DFT results

YNi2Zn3 (space group No. 191), neutral Y(Ni) center, 36-atom supercell, referenced to the pure elements by MACE-MPA-0 (machine-learned potential) → defect formation enthalpy ΔHf 1.68 eV
Cu3AsS4 (space group No. 215), Nb(Cu) center, site fraction 1/12 by DFT (r2SCAN) → unit-cell edge length a 5.336 Å, mean dopant–neighbour distance over the 4 closest atoms 2.301 Å, change in cell volume per atom 4.386 %
L12 PdCu3 (space group Pm-3m) by hybrid DFT (HSE06) → average DOS within approximately ±0.4 eV of the Fermi level 0.244 states/eV per atom
LiTaCoAl (space group No. 216), neutral Ta(Li) center, supercell of 32 atoms by PBEsol+DMFT → largest persistent d-electron local moment in the paramagnet 0.100 Bohr magnetons, max. d-shell μ_inst 1.328 Bohr magnetons
K2Hg2SO3Cl4 (space group No. 11) by DFT (r2SCAN) → E_f -1.42 eV/atom
CuAlSTe (space group Cc), As substituting for Te, 1 in 10 by DD-RSH-CAM (remark: doubtful: a hybrid seldom loses a moment, so this one has probably kept a false state from its start) → calculated maximum gap around the Fermi energy 2.400 eV, calculated gap between the highest occupied and lowest unoccupied levels 0.000 eV, net spin magnetic moment per cell 0.000 Bohr magnetons, largest atomic spin magnetic moment 0.000 Bohr magnetons
TaSiC2 (space group No. 8) by hybrid DFT (HSE06) → calculated band-gap energy 0.00 eV
ScMoO2 (space group R-3m), (10-10) surface, 8.7 Å film by DFT-PBEsol (remark: doubtful: the cells may differ in a second way, such as a distortion that only some of them made, so their differences needn't come from the stated change) → γ_surf 0.78 J/m^2
layered perovskite Sr2RuO4 (space group I4/mmm), (100) surface, 7.7 Å film by DFT (r2SCAN) → γ_surf 1.19 J/m^2
K2PuCl6 (space group No. 12), (1 1 0)-oriented surface, thickness t = 11.7 Å by hybrid DFT (HSE06) (remark: doubtful: the cells may differ in a second way, such as a distortion that only some of them made, so their differences needn't come from the stated change) → EA 5.14 eV
YCuAl2 (space group No. 12) by HSEsol → average DOS within approximately ±0.4 eV of the Fermi level 0.421 states/eV per atom
K4ThO4 (space group No. 12) by hybrid DFT (HSE06) → volume per atom 21.1 Å3/atom
Cs6GaBAs4 (space group No. 5) by DFT (r2SCAN) → E_f -0.56 eV/atom
spinel zinc gallium oxide (space group No. 227) by r2SCAN+rVV10 → calculated maximum gap around the Fermi energy 3.243 eV, calculated gap between the highest occupied and lowest unoccupied levels 3.243 eV
InGaSSe (space group No. 31), (1 1 0)-oriented surface, thickness t = 11.8 Å by hybrid DFT (HSE06) (remark: doubtful: the cells may differ in a second way, such as a distortion that only some of them made, so their differences needn't come from the stated change) → calculated band-gap energy 2.34 eV
TaCo4Al3 (space group I4/mmm) by hybrid DFT (HSE06) → average DOS within approximately ±0.2 eV of the Fermi level 0.242 states/eV per atom, spin polarization near the Fermi level -9.35 %, largest atomic spin magnetic moment 1.013 Bohr magnetons
Zr5RhZn4 (space group No. 123) by r2SCAN+SOC (remark: doubtful: it includes the strain energy of another functional's geometry) → E_f -0.42 eV/atom
Rb2PdSSe (space group Cmc21) by DFT (r2SCAN) → volume per atom 28.9 Å3/atom
La3BiTe2 (space group No. 12) by DFT-PBEsol → volume per atom 33.5 Å3/atom
Fe2Co5Si (space group No. 55), neutral V(Fe) center, 32-atom supercell, referenced to the pure elements by PET-OMat-S (machine-learned potential) → defect formation enthalpy ΔHf 2.02 eV
Zr6PtPd (space group No. 139), (1 0 0)-oriented surface, thickness t = 9.3 Å by DFT (r2SCAN) → average nearest-neighbor distance 2.835 Å, film thickness measured between the outermost atomic centers 7.028 Å, shortest interatomic distance 2.710 Å
Mn2TiS4 (space group No. 12) by SevenNet-l3i5 (machine-learned potential) (remark: without LO-TO splitting) → top zone-centre optical mode 339 cm-1
CoNiGe, (10-10) slab, with a thickness of about 11 Å, orientation given in the ordered crystal's own axes by DFT (r2SCAN) (remark: doubtful) → vacuum work function 4.65 eV
Ti4CrAlN2 (space group P-6m2), neutral Cr-on-Al antisite, 32-atom cell, from the pure elements by DFT-PBEsol → defect formation enthalpy ΔHf 2.00 eV